| Crystal | Symmetry | Functional | Hole eff. mass (directional harmonic avg.) [m0] | Voigt–Reuss–Hill shear modulus [GPa] | Hill-averaged Young's modulus [GPa] | c11 [GPa] | c12 [GPa] |
|---|---|---|---|---|---|---|---|
| Mg2SeTe | R-3m | optB88-vdW | 0.310 | 38.48 | 93.59 | 104.7 | 29.51 |